Calculated properties

Ge4SeS3 in P-1, triclinic, As substituting for S (As_S), ordered alloy, Wyckoff position 2i, coordinated by 3 Ge at an average distance of 2.44 Å by hybrid DFT (HSE06) (remark: not checked against measurements) -> lowest stable charge -1 e
uncoated beta-Ga2O3(010), ordered monolayer of the thiol C18H38S (R-SH → RS* + H*, R = octadecyl, H* on a surface anion), 4.37 molecules/nm², 3 per cell by optB88-vdW on rev-vdW-DF2 geometries (remark: this kind of calculation missed its lab check; such changes were mostly too negative) -> change in work function on coating (the step in the vacuum level, with no band bending) -1.60 eV